Calculated properties

nickel monoaluminide [Pm-3m], [111] tensile test at a constant confining pressure of 8 GPa, other stresses relaxed, stress and strain measured from the hydrostatically compressed state by r2SCAN meta-GGA (remark: past the first instability in r2SCAN) → bond distance r_Ni–Al (bond with the largest elongation, ε_tensile = 30%) 3.177 Å, bond distance r_Ni–Al (bond with the largest elongation, ε_tensile = 32.5%) 3.238 Å